crystal & symmetry & case & theory & remark & result \\
\hline
monoclinic Mn2Ag2AsS6 & C2/m & C2/m order with 67% unlike pairs & HSE06 hybrid DFT & not the ground state & D(E) averaged from about 0.4 eV below to about 0.4 eV above EF 0.200 states/eV per atom; degree of spin polarisation around EF 98.44 %; largest on-site spin moment 3.538 μB \\
Hf2GaC & R3m & at 2 GPa & r2SCAN+SOC & doubtful: the average over energy may be far from the value at the Fermi level itself, and can even change the other way & D(E) averaged from about 0.2 eV below to about 0.2 eV above EF 0.244 states/eV per atom \\
rhombohedral NaSc2SbO6 & R3 & - & SevenNet-0 (machine-learned potential) & - & bulk modulus B 120 GPa \\
orthorhombic TiW2Al6 intermetallic & C222 & at 9 GPa & PBEsol+DMFT & - & largest long-lived d-shell local moment in the paramagnetic state 0.335 μB; highest instantaneous on-site magnetic moment of the d electrons 1.674 μB; mass enhancement m*/m 1.114 \\